formula	space group	system	theory	result
TaWReC2N	Pmm2	no spin	r2SCAN meta-GGA	density 15.72 g/cm^3; atomization energy per atom 7.69 eV atom⁻¹; electronic DOS g(E$_{F}$) 0.272 per eV per atom
Ca2As2O7	P21	-	r2SCAN meta-GGA	density 3.62 g/cm^3; energy relative to competing phases 12 meV per atom; atomization energy per atom 4.97 eV atom⁻¹